DFT results

Formula, Space group, Method, Remark, Result
gadolinium antimonide (100) [Fm-3m]/zirconium nitride (100) [Fm-3m] junction, -, r²SCAN+rVV10, -, ideal work of separation (W_sep) 1.15 J m⁻²; shortest nearest-neighbour distance across the interface 2.70 Å; V_CPD 1.96 eV
silver(110) [Fm-3m]/CaIn2P2(10-10) [P6_3/mmc] stack, -, r²SCAN+rVV10 with HSE06 band edges, this method failed a lab check: a barrier's change between two metals on one substrate, n-SBH 1.39 eV; p-SBH -0.245 eV
GaP0.375As0.625/gallium arsenide heterojunction grown on GaP0.375As0.625(001), -, HSE06 + SOC, -, conduction band lineup (GaAs measured from GaP0.375As0.625) -0.203 eV; valence band lineup (GaP0.375As0.625 measured from GaAs) -0.229 eV; theoretical Eg(GaAs0.625P0.375) 1.82 eV; theoretical Eg(GaAs) 1.39 eV
ZrRu(100) [Pm-3m]/Ti3AlC(100) [Pm-3m] junction, -, r²SCAN+rVV10, -, ideal work of separation (W_sep) 4.41 J m⁻²; shortest nearest-neighbour distance across the interface 2.32 Å; V_CPD 0.273 eV
silicon nitride (11-20) [P6_3/m] on a barium germanate (001) [P2_12_12_1] substrate, -, r²SCAN+rVV10 with HSE06 band edges, -, valence band lineup (Si3N4 measured from BaGeO3) 2.74 eV; conduction band lineup (Si3N4 measured from BaGeO3) 3.02 eV
NbIr(101) [P4/mmm]/holmium(0001) [P6_3/mmc] junction, -, r²SCAN+rVV10, -, ideal work of separation (W_sep) 3.63 J m⁻²; shortest nearest-neighbour distance across the interface 2.64 Å; V_CPD 1.05 eV
palladium ditelluride (0001) [P-3m1]/yttrium scandate (110) [Pnma] stack, -, r²SCAN+rVV10 with HSE06 band edges, this method failed a lab check: a barrier's change between two metals on one substrate, n-SBH 3.75 eV; p-SBH 2.56 eV
SrGa4(101) [I4/mmm]/SrP(10-10) [P-62m] stack, -, r²SCAN+rVV10 with HSE06 band edges, this method failed a lab check: a barrier's change between two metals on one substrate, n-SBH 0.405 eV; p-SBH 0.731 eV
MgNi2O3, Immm, r²SCAN+rVV10, -, Wad on Mg(0001) (r²SCAN+rVV10) 1.67 J m⁻²; r2SCAN+rVV10 interfacial energy with Mg(0001) 0.41 J m⁻²; adhesion-to-cohesion ratio for contact with magnesium (0001) at the r²SCAN-rVV10 level 1.181
Ga0.6875Al0.3125Sb/In0.875Ga0.125As0.875Sb0.125 heterojunction grown on GaSb(001), -, HSE06 + SOC, -, conduction band lineup (In0.875Ga0.125As0.875Sb0.125 measured from Ga0.6875Al0.3125Sb) -1.17 eV; valence band lineup (Ga0.6875Al0.3125Sb measured from In0.875Ga0.125As0.875Sb0.125) 0.330 eV; theoretical Eg(Al0.3125Ga0.6875Sb) 0.984 eV; theoretical Eg(In0.875Ga0.125As0.875Sb0.125) 0.143 eV
magnesium silicon nitride (010) [Pna2_1]/rubidium sulfide (111) [Fm-3m] junction, -, r²SCAN+rVV10, -, ideal work of separation (W_sep) 0.506 J m⁻²; shortest nearest-neighbour distance across the interface 2.45 Å; dipole potential step across the interface 2.48 eV
silver(100) [Fm-3m]/CaZn2P2(0001) [P-3m1] junction, -, r²SCAN+rVV10, this method failed a lab check: work of separation, ideal work of separation (W_sep) 1.22 J m⁻²
silver(001) on lithium phosphate (010), -, r²SCAN+rVV10 with HSE06 band edges, -, n-SBH 4.03 eV
platinum(111) [Fm-3m]/alumina(0001) [R-3c] junction, -, r²SCAN+rVV10, this method failed a lab check: work of separation, ideal work of separation (W_sep) 1.79 J m⁻²
(110)-oriented Zn2Sn2Sb3N surface, #5, DFT-r2SCAN, -, specific surface energy 0.46 J m⁻²
CoSn(0001) [P6/mmm]/lanthanum aluminate (0001) [R-3c] junction, -, r²SCAN+rVV10, -, shortest nearest-neighbour distance across the interface 2.00 Å; dipole potential step across the interface 1.78 eV